Computed values

At the LAK level, CaMg$_{2}$Sb$_{2}$ (space group No. 164) (remark: doubtful: it includes the strain energy of another functional's geometry) shows a formation enthalpy of -0.7 eV per atom.

According to PBE+D4, Cd4SbB3O10 (space group Cm) (remark: doubtful: it includes the strain energy of another functional's geometry) has a formation enthalpy of -1.7 eV per atom.